GeN2OSi in Cm, under uniaxial strain of -1.2% in the [001] direction | PET-OMAD-S (machine-learned potential) | mean atomic volume 12.7 Å^3/atom
ordered Si0.5Ge0.5 in P2/c, (001) in-plane biaxial strain of +4.5% | GGA-PBE | mean atomic volume 18.5 Å^3/atom
ordered Ge0.25Si0.75 in P2/m | GFN1-xTB (tight binding) | mean atomic volume 22.5 Å^3/atom
As2Ga3P in P3m1 | SevenNet-0 (machine-learned potential) | mean atomic volume 22.7 Å^3/atom